Computed values

an extra Mg atom in amorphous Ta4N5 (relaxed from the largest voids, mean over sites) was studied in PBEsol on r2SCAN geometries (remark: the same calculation in r2SCAN missed its lab check; a learned potential made the glass; the glass settled further at some sites; other atoms move most in some hops; single hops understate the barrier to diffusion), where its E_m of the easiest single hop equals 1.22 eV and its solution energy at the saddle point of the lowest-barrier hop, relative to bulk Mg equals 0.66 eV.